reaction Ru(cymene)(tmm)* → Ru(cymene)* + tmm* on Ru(0001) precovered with 5.0 H per nm², 1.59 nm² cell, cymene: p-cymene, tmm: trimethylenemethane | harmonic transition-state theory on rev-vdW-DF2 (remark: this method missed its lab check on clean surfaces' barriers; the search may have missed a lower arrangement of the layer; any barrier to entering the layer is left out; DFT didn't follow the whole path; may be too fast, as any rise to the separated fragments isn't counted) | log10 of the probability of reaction per impinging gas molecule at 300 °C, provided the layer does not block it 0.0
surface reaction CH3CH2OH(ad) → CH3CHOH(ad) + H(ad) on ethylbenzene-modified Mo(110) (1.7 molecules nm⁻²), 1.75 nm² cell, PhEt: ethylbenzene | harmonic transition-state theory on RPBE//rev-vdW-DF2 (remark: the search may have missed a lower arrangement of the layer; any barrier to entering the layer is left out) | log10 of the probability of reaction per impinging gas molecule at 300 °C, provided the layer does not block it -14.6